Simulation summary

Na2H4NiSe2O10 [P-1], P substituting for O (site 4 of 5), 1 in 20
functional: PBEsol
substitutional energy: 4.6 eV